{"formula": "HCl on clean β-Si3N4(0001)", "case": "coverage 0.67 per nm², reacted: split into Cl (on Si) and H (on N), 1 Cl-H bond opened", "xc": "r2SCAN+rVV10", "remark": "not checked against measurements; the surface is metastable, as it has a lower form; other products may be lower", "reactive adsorption energy from the gas (negative if exothermic) [eV]": -3.63}
{"formula": "SiF3 adsorbed on α-cristobalite SiO2(101) with 4.9 × 10¹⁴ single silanols per cm²", "case": "coverage 0.61 per nm², reacted: its Si on 1 O, H came loose from the slab, and in the surface 2 O-H bonds opened and 1 O-H bond formed", "xc": "rev-vdW-DF2//r2SCAN+rVV10", "remark": "the same calculation in r2SCAN+rVV10 missed its lab check; other products may be lower", "reactive adsorption energy from the gas (negative if exothermic) [eV]": -0.73}
{"formula": "MoO2Cl2 on the unhydroxylated, clean rutile TiO2(110) slab", "case": "coverage 0.87 per nm², reacted: split into MoO2Cl (on O and Ti) and Cl (on Ti), 1 Mo-Cl bond opened", "xc": "ωB97M-V//r2SCAN+rVV10", "remark": "not checked against measurements; depends on the slab's thickness; other products may be lower", "reactive adsorption energy from the gas (negative if exothermic) [eV]": -2.01}
{"formula": "BCl3 adsorbed on the hydroxylated (10-10) surface of wurtzite ZnO carrying 3.0 terminal OH, 3.0 bridging OH and 3.0 H2O per nm²", "case": "coverage 0.75 per nm², reacted: split into BOHCl2 (with OH from the surface, unbound) and Cl (on Zn), 1 B-Cl bond opened", "xc": "RPBE-D3//r2SCAN+rVV10", "remark": "not checked against measurements; other products may be lower", "reactive adsorption energy from the gas (negative if exothermic) [eV]": -1.73}
{"formula": "acetic acid adsorbed on Si(100)-(2×1), with one H on each dimer atom", "case": "coverage 0.85 per nm², reacted: 1 of its O on 1 Si, 1 of its C on 1 Si, inserted into a surface bond, and in the surface 1 Si-Si bond opened", "xc": "HSE06-D3//r2SCAN+rVV10", "remark": "not checked against measurements; other products may be lower", "reactive adsorption energy from the gas (negative if exothermic) [eV]": -0.61}
{"formula": "AlMe3 adsorbed on amorphous Al2O3 with 7.2 F per nm²", "case": "coverage 0.90 per nm², reacted: split into AlC2H6 (on F) and CH3 (on Al), 1 Al-C bond opened", "xc": "r2SCAN+rVV10", "remark": "not checked against measurements; one small patch, and a learned potential made the glass; counts from the monomer, though the vapour can be largely dimers; the surface is metastable, as it has a lower form; other products may be lower", "reactive adsorption energy from the gas (negative if exothermic) [eV]": -2.04}
{"formula": "HF over fluorinated m-ZrO2(001) (7.5 F_br per nm²)", "case": "coverage 0.93 per nm², reacted: split into F (on Zr) and H (on O), 1 F-H bond opened", "xc": "r2SCAN+rVV10", "remark": "not checked against measurements", "reactive adsorption energy from the gas (negative if exothermic) [eV]": -1.52}
{"formula": "MoOCl4 adsorbed on the Mo(110)(2×1)-O surface with O in threefold hollows at 1/2 ML", "case": "coverage 0.89 per nm², reacted: split into MoOCl3 (on Mo and O) and Cl (on Mo), 1 Mo-Cl bond opened", "xc": "rev-vdW-DF2", "remark": "not checked against measurements; other products may be lower", "reactive adsorption energy from the gas (negative if exothermic) [eV]": -3.26}
{"formula": "atomic N adsorbed on GaN(0001) where three quarters of the top Ga atoms bear NH2 and one quarter bear NH3", "case": "coverage 0.95 per nm², reacted: N2H2 (with NH2 from the surface, on Ga)", "xc": "RPBE-D3//r2SCAN+rVV10", "remark": "not checked against measurements; the slab has an unscreened polarization field; other products may be lower", "reactive adsorption energy from the gas (negative if exothermic) [eV]": -2.63}
{"formula": "ethanethiol adsorbed on clean Ta(110)", "case": "coverage 0.81 per nm², reacted: split into C2H5S (on Ta) and H (on Ta), 1 S-H bond opened", "xc": "rev-vdW-DF2", "remark": "the same calculation in r2SCAN+rVV10 missed its lab check; other products may be lower", "reactive adsorption energy from the gas (negative if exothermic) [eV]": -4.11}
{"formula": "ClF3 on unpassivated NiAl(110)", "case": "coverage 1.08 per nm², reacted: split into Cl (on Al and Ni) and 3 × F (on Al), 3 Cl-F bonds opened", "xc": "r2SCAN+rVV10 in VASP", "remark": "this method missed its lab check", "reactive adsorption energy from the gas (negative if exothermic) [eV]": -11.46}
{"formula": "acetylacetone (enol) adsorbed on hydroxylated monoclinic HfO2(001), with 7.6 bridging OH per nm²", "case": "coverage 0.95 per nm², reacted: split into C5H7O2 (on Hf) and H (on O), 1 O-H bond opened", "xc": "ωB97M-V//r2SCAN+rVV10", "remark": "not checked against measurements; other products may be lower", "reactive adsorption energy from the gas (negative if exothermic) [eV]": -1.51}
{"formula": "F2 adsorbed on bare cubic TaN(100), distorted", "case": "coverage 0.65 per nm², reacted: split into 2 × F (on Ta), 1 F-F bond opened", "xc": "vdW-DF2", "remark": "the same calculation in r2SCAN+rVV10 missed its lab check; the clean slab has a lower form in this method; the thin slab distorts; the surface is metastable, as it has a lower form", "reactive adsorption energy from the gas (negative if exothermic) [eV]": -9.69}
{"formula": "Si(OEt)4 adsorbed on bare amorphous InGaZnO4", "case": "coverage 0.86 per nm², reacted: split into SiC6H15O3 (on O and Zn) and C2H5O (on Zn), 1 Si-O bond opened", "xc": "r2SCAN+rVV10", "remark": "not checked against measurements; one small patch, and a learned potential made the glass; other products may be lower", "reactive adsorption energy from the gas (negative if exothermic) [eV]": -3.16}
{"formula": "F2 adsorbed on bare Cu2O(111)", "case": "coverage 0.81 per nm², reacted: split into 2 × F (on Cu), 1 F-F bond opened", "xc": "rev-vdW-DF2//r2SCAN+rVV10", "remark": "not checked against measurements; its spin isn't that in which it was relaxed; the gap nearly closes, so it's sensitive to the cell and method; distant slab atoms move, so it may depend on the cell's size; the surface is metastable, as it has a lower form", "reactive adsorption energy from the gas (negative if exothermic) [eV]": -5.79}
{"formula": "SiBr4 adsorbed on bare C54-TiSi2(001)", "case": "coverage 0.64 per nm², reacted: split into SiBr2 (on Si and Ti) and 2 × Br (on Ti), 2 Br-Si bonds opened", "xc": "optB88-vdW", "remark": "not checked against measurements; the thin slab distorts; the surface is metastable, as it has a lower form; other products may be lower", "reactive adsorption energy from the gas (negative if exothermic) [eV]": -4.38}
{"formula": "SiCl4 adsorbed on bare bixbyite Y2O3(111)", "case": "coverage 0.52 per nm², reacted: split into SiCl3 (on O) and Cl (on Y), 1 Si-Cl bond opened", "xc": "ωB97M-V//r2SCAN+rVV10", "remark": "not checked against measurements; other products may be lower", "reactive adsorption energy from the gas (negative if exothermic) [eV]": -4.31}
{"formula": "trimethyl(pyrrolidino)silane adsorbed on bare monoclinic WO3(001)", "case": "coverage 0.92 per nm², reacted: its Si on 1 O, rearranged, and in the adsorbate 1 Si-C bond opened and 1 C-N bond formed", "xc": "rev-vdW-DF2//r2SCAN+rVV10", "remark": "not checked against measurements; electrons probably enter the slab's conduction band, so it's sensitive to the cell and method; other products may be lower", "reactive adsorption energy from the gas (negative if exothermic) [eV]": -2.34}
{"formula": "ZnEt2 adsorbed on Ge(100)-(2×1), with one Cl on each dimer atom", "case": "coverage 0.78 per nm², reacted: split into ZnC2H5Cl (with Cl from the surface, unbound) and C2H5 (on Ge), 1 Zn-C bond opened", "xc": "RPBE-D3//r2SCAN+rVV10", "remark": "not checked against measurements; other products may be lower", "reactive adsorption energy from the gas (negative if exothermic) [eV]": -1.32}
{"formula": "Br2 adsorbate on the clean (0001) surface of cobalt", "case": "coverage 1.19 per nm², reacted: split into 2 × Br (on Co), 1 Br-Br bond opened", "xc": "vdW-DF2", "remark": "the same calculation in r2SCAN+rVV10 missed its lab check", "reactive adsorption energy from the gas (negative if exothermic) [eV]": -3.64}
{"formula": "O3 adsorbate on the clean (100) surface of copper", "case": "coverage 0.99 per nm², reacted: split into O (on Cu) and O2 (on Cu), 1 O-O bond opened", "xc": "vdW-DF2", "remark": "the same calculation in r2SCAN+rVV10 missed its lab check; other products may be lower", "reactive adsorption energy from the gas (negative if exothermic) [eV]": -4.78}
{"formula": "SiHMe3 adsorbed on bare RuAl(110)", "case": "coverage 1.00 per nm², reacted: split into SiC2H6 (on Ru), H (on Ru) and CH3 (on Ru), 1 Si-H and 1 Si-C bonds opened", "xc": "r2SCAN+rVV10", "remark": "this method missed its lab check; other products may be lower", "reactive adsorption energy from the gas (negative if exothermic) [eV]": -2.50}
{"formula": "SiH(NMe2)3 adsorbed on bare NiSi(010), in the setting Pnma, whose b is the shortest axis", "case": "coverage 0.89 per nm², reacted: split into SiC6H18N3 (on Si) and H (on Ni), 1 Si-H bond opened", "xc": "rev-vdW-DF2", "remark": "not checked against measurements; the thin slab distorts; the surface is metastable, as it has a lower form; other products may be lower", "reactive adsorption energy from the gas (negative if exothermic) [eV]": -1.81}
{"formula": "H2S adsorbed on bare WC(0001), ending in W", "case": "coverage 1.14 per nm², reacted: split into S (on W) and 2 × H (on W), 2 S-H bonds opened", "xc": "rev-vdW-DF2", "remark": "the same calculation in r2SCAN+rVV10 missed its lab check; other products may be lower", "reactive adsorption energy from the gas (negative if exothermic) [eV]": -5.18}